GdTmAg2O4 in P-3m1, No. 164 / r2SCAN / hole effective mass in the ab plane: 2.0 m0 / hole effective mass along c: 8.4 m0